At the PBEsol level, a C_B center in BaIr₂BP (#107) (1 of 5 replaced) shows a ΔE_sub of 1.84 eV.